When In3GaSe3S (R3m) is calculated with optB86b-vdW, the volume is 27.7 Å³ per atom.